Simulation summary

At the scalar-relativistic CCSD(T) level, an isolated neutral F–Ne atom pair (lowest-energy state found, classical scattering from the repulsive branch, as a function of c.m. collision energy) (remark: not checked against measurements) shows a momentum transfer cross-section σ_mt at a collision energy of 100 eV of 1.62 Å², a momentum transfer cross-section σ_mt at a collision energy of 300 eV of 0.863 Å², a momentum transfer cross-section σ_mt at a collision energy of 1000 eV of 0.383 Å² and a momentum transfer cross-section σ_mt at a collision energy of 3000 eV of 0.143 Å².

According to LAK on r²SCAN geometries, a Zn atom (bonded to 5 O; 3.05 Å from the defect) at interstitial H (charge -1; as H on metal; nearest metals Zn at 1.7 Å, In at 1.8 Å, Ga at 2.9 Å, Zn at 3.0 Å and In at 3.2 Å) in am-InGaZnO4 (remark: such values missed their lab check; a learned potential made the glass; usually not the lowest form at this charge; includes a lasting rearrangement of the glass) has a ⁶⁷Zn NMR quadrupolar coupling parameter C_Q of 15.6 MHz.

At the RPBE//rev-vdW-DF2 level, the reaction C2H4* → 2 CH2* on Si/Ti-terminated C54-TiSi2(131) (axes a < b < c) (remark: not checked against measurements) shows a reaction energy E_rxn, non-interacting separate adsorbates of -0.07 eV.

According to rev-vdW-DF2, the band of the S-H stretch of SH bonded to Zn (mixed with the S-H stretch of SH2 bonded to Zn; the higher in wavenumber of 2 such; one mode per cell) on one-third dissociated H2S monolayer on zinc-blende ZnS(110) (one molecule per surface Zn, fragments SH and H) (cell covering 1.2 square nanometres) has an average length of the stretching bonds of 1.359 Å.